At the RPBE level, N diffusion along the Σ11 (113)[1-10] symmetric tilt grain boundary in fcc Au (remark: the same calculation in r2SCAN missed its lab check) shows a segregation energy from the energetically most favorable site in bulk gold (negative if exothermic) of -0.26 eV.

According to r²SCAN+rVV10, a free-standing (011) film of 8 cation layers cut from monoclinic (P21/c) HfO2 (with 3 × (O added as a peroxide) on each face per 37 Å² cell) (remark: not checked against measurements) has a surface relaxation of the metal-layer spacing d_1,2 compared with the bulk crystal (first layer outermost, mean of both surfaces) of -6.2 %, a surface relaxation of the metal-layer spacing d_2,3 compared with the bulk crystal (first layer outermost, mean of both surfaces) of 0.3 %, a surface relaxation of the metal-layer spacing d_3,4 compared with the bulk crystal (first layer outermost, mean of both surfaces) of 0.1 % and a surface relaxation of the metal-layer spacing d_4,5 compared with the bulk crystal (first layer outermost, mean of both surfaces) of 0.0 %.

At the r²SCAN+rVV10 level, the reaction CH3* + H* → CH4(g) (recombinative desorption) at two top atoms that face each other across a trough (Al-CH3 and Sb-H) on otherwise clean AlSb(110) (1.61 nm² cell) shows a ΔZPE‡ of -0.04 eV and a difference in zero-point energy between the separated products and the reactant state (products minus reactant) of 0.07 eV.

According to PBEsol on rescaled r²SCAN geometries, an unsupported (110) film with a thickness of 4.01 nm, made of RuAl in Pm-3m (19-layer slab) (remark: this method missed its lab check on elements' work functions) has a WF of 4.83 eV.

At the HSE06 on r²SCAN geometries level, an O atom (bonded to 2 In, 1 Ga and 1 Zn at 1.91 to 2.40 Å) in amorphous In-Ga-Zn oxide (In:Ga:Zn = 10:1:1) (defect-free, quenched sample 7) (remark: such values missed their lab check; a learned potential made the glass) shows a C_Q (e²qQ/h) of ¹⁷O of -2.45 MHz.

According to DFT-r2SCAN, Cl diffusion along the coherent interface of Ir(111) with Ru(0001) (matched at 1:1 surface cells, rotated by 0°, Ru strained by 0.5% and 0.5%) (remark: this method missed its lab check; an idealized interface; the defect probably lies lower away from the interface) has a segregation energy from the energetically most favorable site in bulk iridium (negative if exothermic) of -0.50 eV.

According to PBEsol on HSE06 geometries, a Ca dopant on an Al site next to the Cu interstitial in α-Al$_2$O$_3$ (charge -1, spin 1/2, about C3 symmetry, nucleus: O with 4 Al at 1.80 to 2.00 Å, 4.42 Å from the atom with the most spin, mean of 3 alike) (remark: this charge is never the stable one) has a ¹⁷O isotropic hyperfine coupling constant of -18.2 MHz, an anisotropic ¹⁷O hyperfine coupling constant b (A∥ = a + 2b) of -0.57 MHz and an integrated spin magnetization in the atom's Voronoi volume of 0.006 electrons.

At the rev-vdW-DF2 level, substitutional Pd on the Si site 3.5 Å below the Ni-terminated δ-Ni$_2$Si(100) surface (axes chosen so that b < a < c) shows a height h of Pd above the top atoms of the bare surface of -3.74 angstrom, an off-centre displacement of the palladium atom of 0.22 angstrom, a shortest Pd–Ni distance of 2.43 angstrom, a shortest Pd–Si distance of 2.76 angstrom, a Bader charge on Pd of -0.35 e and a maximum relaxation distance of any host atom of 0.24 angstrom.

At the PBE0-D3(BJ) on r²SCAN+rVV10 geometries level, the reaction C=C + NH3 → C(NH2)-CH of one molecule with one C=C bond in hydrogen-containing amorphous carbon (36 at.% H, cell formula C$_{96}$H$_{54}$) (at one 1.34 Å bond picked as typical, with the attacked C bonded to 1 H and 2 C, and the double bond's other C to 3 C at angles of 117° and 126° to the bond) (remark: barely checked against measurements; the glass is a bond-switching model; probably about 0.2 eV too low, to judge by coupled cluster on molecules) shows an E(TS) − E(free molecule) − E(empty glass) of 3.22 eV and an activation energy relative to the molecule's lowest-energy state next to the bond of 2.61 eV.

At the HSE06 ΔSCF on r²SCAN+rVV10 geometries level, an F atom (in F2Si; bonded to Si; one of 2 alike) of the adsorbed product of the step O-H* + O-SiF3* → (O)2SiF2* + HF (earlier: SiF4 binds at O-H and loses F as HF) on amorphous SiO$_2$ with 4.1 OH groups/nm² (coverage = 0.69/nm2) (remark: its lab check passed, but had no case like this; one small patch, and a learned potential made the glass; the surface is metastable, as it has a lower form; the product may have lower forms) shows a BE(F 1s) relative to E$_{vac}$ of the surface prior to adsorption (single-line experimental calibration) of 693.27 eV.

According to HSE06 on r²SCAN geometries, an O atom (bonded to 4 In; 2.91 Å from the defect) at interstitial H (charge +1; as a hydroxyl; nearest metals Ga at 2.5 Å, In at 2.6 Å, In at 2.6 Å, In at 2.9 Å and In at 3.1 Å) in amorphous multicomponent oxide with In, Ga and Zn cations in a mole ratio of 5:1:3 (remark: such values missed their lab check; a learned potential made the glass; the sign means little, as η is near 1) has a C_Q (e²qQ/h) of ¹⁷O of 4.05 MHz.

According to PBEsol ΔSCF on r²SCAN+rVV10 geometries, a Hf atom (bonded to 4 I, and to 2 O of the surface) of intact adsorbed HfI4 on TiO$_2$(101) (anatase, clean surface) (coverage = 0.86/nm2) (remark: its lab check passed, but had no case like this; its calibration, in a metal, may not carry over; less sure for a transition metal in a compound) has a BE(Hf 4f7/2) relative to E$_{vac}$ of the surface prior to adsorption (single-line experimental calibration) of 21.68 eV.